Calculated properties

We ran LDA on Ni6PtFe [Pmm2, #25] (+1.5% biaxial strain in the (001) plane, other dimensions held) and found that its calculated band gap is 0.00 eV.